Calculated properties

[r2SCAN] tetragonal Zn2Ni9Sb in P4/mmm, #123, P atom occupying a Sb lattice site, site fraction 1/4: DOS near E_F (about ±0.4 eV) = 0.750 states/eV per atom, spin polarization near the Fermi level = -46.57 %, cell spin magnetic moment = 11.99 Bohr magnetons, maximum spin magnetic moment on a single atom = 0.534 Bohr magnetons
[r2SCAN+rVV10] double perovskite CoSr2TeO6, Fe atom occupying a Co lattice site, site fraction 1/4: theoretical maximum bandgap in the neighbourhood of the Fermi energy = 1.047 eV, theoretical gap between the highest occupied and lowest unoccupied levels = 0.134 eV
[LDA] rhombohedral Ga2SeS in R3m, #160: atomic volume = 22.1 Å3/atom
[r2SCAN] orthorhombic TaTi3Ge2Si6 in C222, #21: a = 8.359 Å, b lattice parameter = 8.607 Å, lattice parameter c = 4.843 Å
[r2SCAN] hexagonal Al3FeZr3Si2 in P-62m, #189, (10-10)-oriented surface, 5.7-Å-thick slab: mean distance to the closest neighbouring atom = 2.534 Å, film thickness t from the outermost nuclear positions = 4.302 Å, shortest nearest-neighbor distance = 2.483 Å
[r2SCAN] tetragonal Cu2PtFe in I-4m2, #119, (100)-oriented surface, 7.4-Å-thick slab: net spin moment = 0.89 μ_B/atom
[MS1] monoclinic Cd2Pb4S3Se3 in C2/m, #12: directionally averaged hole effective mass (harmonic mean) = 0.246 m₀
[r2SCAN+D3(BJ)] rhombohedral TaS2 in R-3m, #166, Te atom occupying a S lattice site (site 2 of 2), site fraction 1/16: a = 3.379 Å, lattice parameter c = 36.85 Å, mean dopant-site bond length (CN = 3) = 2.776 Å, volumetric strain based on volume per atom = 3.300 %
[r2SCAN] trigonal Nb2LiNaSe4 in P-3m1, #164: formation energy = -1.23 eV atom⁻¹
[r2SCAN+SOC] HfTaC2 in P4/nmm, (110) surface, 4.5 Å film: DOS near E_F (about ±0.2 eV) = 0.302 states/eV per atom
[r2SCAN+SOC] C15 Al2La, Pb atom occupying an Al lattice site, site fraction 1/32: substitution energy = 0.33 eV
[HSE12s] tetragonal PtIrW2 in P4/mmm, #123: DOS near E_F (about ±0.2 eV) = 0.454 states/eV per atom, average electron speed at the Fermi level = 5.664 10⁵ m/s
[PBEsol] monoclinic Sc4GeO8 in C2/m, #12, (110)-oriented surface, 8.9-Å-thick slab: E_surf = 1.44 J/m²
[r2SCAN] monoclinic PtIrLa3 in C2/m, #12, (100)-oriented surface, 14.2-Å-thick slab: E_surf = 0.79 J/m²
[PBEsol0] monoclinic Al3Tl3Se4Te2 in Cm, #8: theoretical energy band gap = 1.01 eV
[r2SCAN] Mo2VO6 in P42/mnm: formation energy = -2.26 eV atom⁻¹